Calculated properties

Q: What does SevenNet-0 (machine-learned potential) give for Ru-site Pd (Pd_Ru) in L12 NbRu₃ (1 of 24 replaced)?
A: The ΔE_sub is -0.29 eV.